Computed values

[ωB97M-V/C-PCM//B3LYP-D4] aqueous-phase Si–O bond scission in the SiO2 model cluster SiF3-OSiH3 by H2O with the assistance of F⁻, microsolvated by 3 extra waters, 1 mol/L etchant, associative route (remark: this method missed its lab check): Gibbs energy barrier at 25 °C (largest rise from the reactants or any minimum reached first) = 66.0 kJ/mol, log10 of the Eyring rate per bond in s⁻¹ (25 °C, 1 mol/L of etchant) = 1.2
[transition-state theory on HSE06-D3(BJ)//r2SCAN+rVV10] a-SiO2 with a surface OH coverage of 4.1 per nm², reaction Ru(tmm)(CO)3 → Ru(tmm)(CO)2* + CO (Ru(tmm)(CO)3 = tricarbonyl(trimethylenemethane)ruthenium) at a full inhibitor layer of butylphosphonic acid (bound by BuPO3H2 + OH* → PC4H10O3* + H2O; 3.4 per nm²), 1.45 nm² periodic slab, gas held at 10 Pa (remark: not checked against measurements; from a constrained structure, not a true saddle; one patch of a glass that a learned potential made; the slab has a lower form; with estimated vibrations): log10 of the rate constant of the reaction from the adsorbed state in s⁻¹ (250 °C) = -23.9
[DFT-PBEsol] HfMoSi in Pnma, r²SCAN geometry, b < a < c setting: mean Fermi velocity = 3.82 ×10⁵ m/s
[DFT (LDA)] an antiparallel bilayer of SnS2 sliding from AbC AcB to AbC BaC stacking, at -4% biaxial strain, sites lettered from the bottom, anions in capitals (remark: the same calculation in r2SCAN+rVV10 missed its lab check): width of a shear domain wall (Frenkel-Kontorova model) = 3.85 nm
[HSE06 on r2SCAN+rVV10 geometries] polar orthorhombic (Pca21) Hf0.5Zr0.5O2 with Ce on 6.25% of the cation sites, (111) film, in-plane biaxial strain -1%, a single quasi-random Hf15Zr15Ce2O64 configuration, best (lowest) unconstrained path found for reversing P in 32 f.u.: calculated band gap (at the transition state) = 4.1 eV
[PBEsol on HSE06 geometries] β-silicon nitride in P63/m, Si_i, charge -3, spin 1/2, about C3h symmetry, nucleus: N with 3 Si at 1.73 to 1.82 Å, 2.73 Å from the atom with the most spin, mean of 3 alike: isotropic ¹⁴N hyperfine coupling a = -0.41 MHz, axial ¹⁴N hyperfine coupling b (A∥ = a + 2b) = 0.27 MHz, quadrupole coupling eQVzz/h of ¹⁴N = -2.22 MHz, net spin on the atom (in its Voronoi cell) = 0.007 electrons
[DFT (r2SCAN)] a-Ga-Zn-O (Ga:Zn = 1:5) containing an H_i defect, -1 charge, hydroxyl H on an O linked to Ga at 1.91 Å and Zn at 2.08, 2.18 Å, next O at 2.36 Å from H (remark: a learned potential made the glass; this method's wavenumbers just missed their lab check): harmonic O-H stretch wavenumber = 3630 cm-1, O-H bond length = 0.971 Å, Bader charge of H = 0.60 e
[r2SCAN+rVV10] polar orthorhombic (Pca21) HfO2 with Sr on 3.12% of the cation sites and compensating vacancies on 1.56% of the O sites, clamped to the polar phase's (111) plane at 0% biaxial strain, in its own lowest orientation, one quasi-random Hf31SrO63 cell: volume per cation site = 33.36 Å³, mean in-plane stress (positive if tensile) = 0.0 GPa
[DFT (r2SCAN)] amorphous In-Ga-Zn oxide (In:Ga:Zn = 3:1:2), O atom (bonded to 1 Ga and 2 Zn; to 1 In, 1 Ga and 2 Zn without the defect; 1.51 Å from the defect) at interstitial H (charge -1; as a hydroxyl; nearest metals Zn at 2.5 Å, Ga at 2.6 Å, Zn at 2.6 Å, Zn at 2.6 Å and In at 2.7 Å) (remark: such values missed their lab check; a learned potential made the glass; it may ionize in a larger cell; metals trap two of the electrons, and in HSE06 such forms are almost never as stable as charge +1; includes a lasting rearrangement of the glass; the sign means little, as η is near 1): quadrupole coupling C_Q of ¹⁷O = 3.10 MHz, field-gradient asymmetry η = 0.99
[r2SCAN+rVV10] Ge(111), with one H on each top Ge atom, etch step (*Ge)3GeH + HF(g) → (*Ge)2GeHF + *GeH (HF breaking the Ge-Ge back bond), 1.25 nm² cell: length of the new Ge-F bond in the product = 1.78 Å, length of the new Ge-H bond in the product = 1.53 Å
[DFT-PBEsol] GaN (wurtzite), Gd content 16.7% of cation sites, 0 GPa, Ga40Gd8N48 quasirandom supercell, single configuration, one polar domain (remark: not checked against measurements): piezoelectric constant e33 = 1.20 C/m², piezoelectric constant e31 = -0.54 C/m², piezoelectric constant e15 = -0.33 C/m², piezoelectric constant e31,f of a clamped film = -1.02 C/m²
[r2SCAN on r2SCAN+rVV10 geometries] bare W(110), reacted HexSH (split into C6H13S (on W) and H (on W)), coverage 0.88 per nm² (remark: other products may be lower): work function with the adsorbate = 3.81 eV
[LC-ωPBE-D3(BJ)/SMD//B3LYP-D4] cleavage of the Si-O bond in the hydrogen silsesquioxane model cluster SiH(OSiH3)2-OSiH3 by aqueous HF, microsolvated by 3 extra waters, 1 mol/L etchant, associative route (remark: this method missed its lab check; the change with temperature is unreliable): log10 of the Eyring rate per bond in s⁻¹ (80 °C, 1 mol/L of etchant) = 2.0
[r2SCAN-D4//ωB97X-D3(BJ)] the gas-phase ligand exchange SiH2Cl2 + Zn(C2H5)2 → SiH2ClCH2CH3 + Zn(C2H5)Cl (remark: not checked against measurements): activation enthalpy at 298 K (from separated reactants, singlet path) = 69.0 kJ/mol
[r2SCAN+rVV10] MgCp2 adsorbed on Si(100)-(2×1), with one OH and one H on each dimer, and every OH on the same side of the row, associative (non-dissociative) adsorption at 0.85 nm⁻²: shortest bond from adsorbate Mg to surface O = 2.21 Å, largest change in Mg-C bond length on adsorption = 0.168 Å, largest change in C-C bond length on adsorption = 0.010 Å
[DFT (r2SCAN)] interstitial O at the coincidence interface of NiAl(110) with bcc Ta(110), A = 0.70 nm² per solute, coincidence lattice of 2:3 surface meshes, azimuthal rotation 0°, Ta strained by 0.1% and 0.1% (remark: not checked against measurements; an idealized interface, with no sites tried inside the Ta; the conductor would break within itself first): free-surface segregation energy from an interstitial site in bulk NiAl (negative if bound) (solute on the NiAl fracture surface) = -2.65 eV
[r2SCAN + transition-state theory with r2SCAN vibrations] single Si adatom on the Ru/Si-terminated surface of the CsCl-type RuSi(110) slab, without surface reconstruction (remark: this method missed its lab check on pure metals' adatoms): log10 of the defect's own diffusion coefficient in cm²/s at 300 °C (across [001]) = -5.4, log10 of the surface mass-transport diffusivity δD in cm³/s at 100 °C (across [001], stoichiometric crystal) = -16.9, log10 of the surface mass-transport diffusivity δD in cm³/s at 300 °C (across [001], stoichiometric crystal) = -14.6, log10 of the surface mass-transport diffusivity δD in cm³/s at 400 °C (across [001], stoichiometric crystal) = -13.9
[hybrid DFT (HSE06)] N vacancy near the heterointerface of Al0.25Ga0.75N grown pseudomorphically on GaN(0001), d = 3.5 Å into Al0.25Ga0.75N from interface 1, (0001) Ga-face of GaN abutting Al0.25Ga0.75N, NN: 1 Al + 3 Ga (remark: one site in one model; one charge is only metastable; this method missed its lab check): transition level above valence band of GaN (+1/0) = 3.24 eV, transition level below conduction band of GaN (+1/0) = -0.03 eV, transition level above valence band of Al0.25Ga0.75N (+1/0) = 3.42 eV, transition level below conduction band of Al0.25Ga0.75N (+1/0) = 0.29 eV, transition level above valence band of GaN (0/-1) = 3.39 eV, transition level below conduction band of GaN (0/-1) = -0.18 eV
[DFT (r2SCAN)] NaCl-type GaN with 4.17% Mg and 4.17% Si substitution on the cation sublattice, unstressed, disorder represented by a single Ga44Mg2Si2N48 quasirandom cell (remark: the same calculation in HSE06 missed its lab check): calculated band gap (counting any defect levels) = 1.2 eV
[PBEsol + Landauer transport] Co occupying Ni sites at a symmetric tilt boundary in CsCl-type NiAl (Σ = 5, boundary plane (310), tilt axis [001]), solute coverage of 3.86 nm⁻² (remark: the same calculation in r2SCAN missed its lab check on pure metals' clean boundaries; the solute hardly binds there; the solute's site lies off the boundary plane; what a magnetic solute adds depends strongly on the functional; the functionals differ on the solute's moment; may not be converged; its magnetic state is unsure): specific resistance added to the clean boundary's = 0.126 fΩ m², specific resistance = 0.682 fΩ m², mean electron reflection probability = 40.7 %, Landauer conductance per area = 0.5966 ×10¹⁵ S/m²
[BEEF-vdW on rev-vdW-DF2 geometries] pristine (100) face of TiN, ordered monolayer of the amine C18H39N (R-NH2 → RNH2*, R = octadecyl), surface density 4.48 molecules per nm², 2 in each cell (remark: this kind of calculation missed its lab check; such changes were mostly too negative): change in work function on coating = -1.27 eV
[DD-RSH-CAM] A-type lanthanum oxide, Mo_La: distance from the Mo atom to its nearest neighbour, O (charge +1) = 1.94 Å, displacement of the Mo atom from the lattice site (charge +1) = 0.41 Å, distance from the Mo atom to its nearest neighbour, O (charge -1) = 2.08 Å, displacement of the Mo atom from the lattice site (charge -1) = 0.93 Å, distance from the Mo atom to its nearest neighbour, O (charge -2) = 2.08 Å, displacement of the Mo atom from the lattice site (charge -2) = 1.04 Å
[CCSD(T)//ωB97X-D3(BJ)] the gas-phase dissociative electron attachment e⁻ + RhHF2 → RhHF + F⁻ (remark: not checked against measurements): thermochemical threshold energy at 0 K = 0.62 eV
[HSE06 on r2SCAN geometries] amorphous In-Ga-Zn-O (In:Ga:Zn = 1:2:1), O atom (neighbours Ga at 1.89 Å (which has 4 O), Zn at 2.06 Å (4 O), In at 2.13 Å (6 O), Zn at 2.28 Å (5 O); 2.31 Å from the defect) at interstitial H (charge 0; as H on metal; nearest metals Zn at 1.7 Å, Ga at 2.3 Å, Ga at 2.6 Å, Ga at 2.9 Å and Ga at 3.0 Å) (remark: a learned potential made the glass; this form is never the stable one in HSE06): net s spin on the atom (in its PAW sphere) = 0.007 electrons, net p spin on the atom (in its PAW sphere) = 0.091 electrons